[r2SCAN] Cs₄AuIBrCl (P2/m): average bond length from Br to its 6 closest atoms = 3.674 Å, average bond length from I to its 6 closest atoms = 3.819 Å